{"compound": "CdMgSSe", "space_group": "Pmn21", "system": "(100) surface, 10.4 Å film", "method": "r²SCAN+rVV10", "electron affinity [eV]": 3.70}
{"compound": "Na2LiCoH6", "space_group": "P-3m1", "system": "(11-20) surface, 10.0 Å film", "method": "HISS", "electron affinity [eV]": 2.10}
{"compound": "ErO2Rb", "space_group": "R-3m", "system": "(11-20) surface, 3.4 Å film", "method": "r2SCAN", "remark": "doubtful: the cell isn't fully relaxed", "electron affinity [eV]": 1.23}
{"compound": "Li2CdSiS4", "space_group": "I-4", "system": "(100) surface, 14.0 Å film", "method": "r²SCAN+D4", "electron affinity [eV]": 2.80}
{"compound": "K2HOBr", "space_group": "P21/m", "system": "(100) surface, 6.3 Å film", "method": "HISS+SOC", "electron affinity [eV]": 0.82}
{"compound": "ClH2La", "space_group": "R-3m", "system": "two-dimensional crystal, 3 layers", "method": "LDA", "electron affinity [eV]": 4.21}
{"compound": "CuKTe", "space_group": "P-6m2", "system": "(11-20) surface, 15.4 Å film", "method": "HISS", "electron affinity [eV]": 2.25}
{"compound": "MgO6Si2Sn", "space_group": "R3", "system": "two-dimensional crystal, 2 layers", "method": "rev-vdW-DF2", "remark": "doubtful", "electron affinity [eV]": 1.57}
{"compound": "Be3ZnCd2Se3Te3", "space_group": "P31m", "system": "(10-10) surface, 18.3 Å film", "method": "PBEsol", "electron affinity [eV]": 3.82}
{"compound": "CdHgTe2", "space_group": "Pnma", "system": "(100) surface, 11.6 Å film", "method": "LDA", "electron affinity [eV]": 4.19}
{"compound": "BaO", "space_group": "P63/mmc", "system": "(10-10) surface, 11.7 Å film", "lab value": "BaO (Fm-3m): electron affinity 0.6 eV (approximate, oxide cathode, photoemission and absorption thresholds)", "method": "r²SCAN+D3(BJ)-ATM", "electron affinity [eV]": 0.81}
{"compound": "SrScAgSSe2", "space_group": "Cmcm", "system": "(110) surface, 7.7 Å film", "method": "r²SCAN+D3(BJ)-ATM", "electron affinity [eV]": 3.13}
{"compound": "O8Ru3Sr2", "space_group": "C2/m", "system": "(110) surface, 16.2 Å film", "method": "HISS", "remark": "doubtful: this k-mesh is coarse for a metal", "electron affinity [eV]": 2.66}
{"compound": "CaITeTl", "system": "two-dimensional crystal", "method": "r²SCAN+D3(BJ)", "remark": "doubtful", "electron affinity [eV]": 3.49}
{"compound": "F12MnTa2", "system": "two-dimensional crystal", "method": "r2SCAN", "electron affinity [eV]": 3.95}
{"compound": "Zn2SeTe", "space_group": "Cm", "system": "(010) surface, 8.3 Å film", "method": "HSE06", "electron affinity [eV]": 3.27}